Computed values

DD-r²SCAN gives Rh_Si in beta-silicon nitride (spin-polarized, total moment 3 μB at charge state -2 and 2 μB at charge state -3, not the lowest-energy structure but a metastable one at charge state -3) (remark: one charge is never the lowest (negative U); such barriers missed their lab check, and real ones can be far lower) a Marcus barrier height for electron trapping at the defect with charge -2 of 0.11 eV. HISS gives Au_Hf in monoclinic hafnia [P21/c, monoclinic] (total magnetization (μB): 1 for q = -2, 0 for q = -3) (remark: it has rearranged away from the named sites; the carrier changes its orbital on the way; one vibration describes it poorly; the host also self-traps holes; such barriers missed their lab check, and real ones can be far lower) a Marcus barrier for hole capture in charge state -3 of 0.64 eV. HISS gives the (Sb_Si–Au_Si) defect complex in diamond cubic silicon (total magnetization (μB): 1 for q = +1, 2 for q = 0) (remark: the spin is unsure; the carrier changes its orbital on the way; such barriers missed their lab check, and real ones can be far lower) a Marcus barrier height for electron trapping at the defect with charge +1 of 1.57 eV and a Marcus barrier for hole capture in charge state 0 of 0.10 eV. DD-r²SCAN predicts that Mg_Si in 4H-silicon carbide [P63mc, hexagonal] (at a cubic (k) Si lattice site, total spin moment 3 μB in the +1 charge state and 2 μB in the 0 charge state) (remark: such barriers missed their lab check, and real ones can be far lower) has a Marcus barrier for hole capture in charge state 0 of 0.01 eV.